Q: What does LAK on r2SCAN geometries give for an O atom (bonded to 3 In and 1 Ga; 3.10 Å from the defect) at an O vacancy holding two H (charge +2; as one H on metal and a hydroxyl; the missing O was bonded to 3 In and 1 Zn; nearest metals In at 2.0 Å, In at 2.3 Å, In at 2.4 Å, Zn at 2.4 Å and Zn at 3.0 Å) in amorphous InGaZnO4 (a-InGaZnO4) (remark: such values missed their lab check; a learned potential made the glass)?
A: The ¹⁷O quadrupolar coupling constant C_Q is -1.89 MHz.